DFT results

[optB88-vdW//rev-vdW-DF2] reaction RuO(dmpd)* → Ru(dmpd)* + O* on Ru(10-11), dmpd: 2,4-dimethylpentadienyl (remark: this method puts whole depositions too far uphill): reaction energy E_rxn, non-interacting separate adsorbates = -0.45 eV
[r²SCAN+rVV10//rev-vdW-DF2] dissociation of adsorbed MoO2F into adsorbed MoO2 and F on C-precovered Mo(110) (7.1 C atoms per nm²), lateral cell area: 1.12 nm² (remark: this method puts whole depositions too far uphill; the surface itself rearranges; the layer rearranges into a higher form than its reference, and a lower one may exist; the layer has a lower arrangement that the search missed; the search may have missed a lower arrangement of the layer; may include a further rebuilding of the surface): reaction energy E_rxn, non-interacting separate adsorbates = -0.96 eV